Simulation summary

YCoAl4(101) surface (#51), spin-unpolarized | DFT (r2SCAN) | work function: 3.85 eV